DFT results

In7Te10 in R32, #155; HSE (remark: doubtful: it includes the strain energy of another functional's geometry); formation enthalpy -0.44 eV per atom
NbMoS2Se2 in Imm2, #44, I_S (next to 3 Nb), doped with 12.5% iodine; HSE; electronic density of states near the Fermi level (within about 0.4 eV) 0.192 states/eV per atom
GaB4As5(100) in Imm2, #44, d_slab = 5.2 Å; HSE; conduction band minimum below the vacuum level 5.44 eV
Pd3Cu5 in Cmmm, #65; WC; electronic density of states near the Fermi level (within about 0.4 eV) 0.513 states/eV per atom